| formula | symmetry | case | functional | density of electronic states g(E) within roughly 0.4 eV on either side of the Fermi level [states/eV per atom] |
|---|---|---|---|---|
| Al2MoZr3N2 | P3m1, #156 | Bi_Zr center (site 1 of 3), 1/12 substitution | SOGGA11 | 0.435 |